Simulation summary

Ba₂OBr₂ in Ibam, lattice fixed to that of Ba₂OI₂; r2SCAN; calculated bandgap energy: 3.7 eV
WVSi₄ in I4₁/amd; MACE-MPA-0 (machine-learned potential); average volume per atom: 13 Å³ per atom
BaSrHfTiO₆ in F-43m; GW (G₀W₀@PBE); calculated bandgap energy: 3.9 eV
Er₇Mn₄C₉ in C2/m; PBE; ΔHf: -0.3 eV atom⁻¹
BaZrTi₂O₇ in Imma; SevenNet-0 (machine-learned potential) (remark: without LO-TO splitting); highest optical phonon frequency at Γ: 883 cm^-1
FeCo₂NiB₂ in Cm, (001) in-plane biaxial strain of -1%; PET-OMat-S (machine-learned potential); average volume per atom: 9 Å³ per atom
Rb₂TaNbO₆ in Fm-3m; revTPSS; average electron effective mass: 0.39 m0
In₃AlSb₄ in Cm, (010) in-plane biaxial strain of +1%; r2SCAN; length of lattice vector a: 30.22 angstrom; unit-cell edge length b: 4.547 angstrom; length of lattice vector c: 7.981 angstrom; mass density: 5.219 g/cm3; ⟨dNN⟩: 2.770 angstrom; shortest Sb–neighbor distance in the first coordination shell: 2.701 angstrom